rhombohedral Al4CoRu in R-3m, (11-20) face, 4.0 Å thick film by MS2 (remark: doubtful: it includes the strain energy of another functional's geometry) -> surface energy 1.68 J/m2
BaFe2S3 in Cmcm, (110) surface, 19.8 Å film by LDA (remark: doubtful: it includes the strain energy of another functional's geometry) -> surface energy 0.56 J/m2
orthorhombic HfGeTe4 in Cmc2_1, (110) face, 3.8 Å thick film by PET-OMAD-S (machine-learned potential) -> surface energy 0.46 J/m2
BaCo2As2 in I4/mmm, (101) surface, 3.7 Å film by SevenNet-0 (machine-learned potential) -> surface energy 0.73 J/m2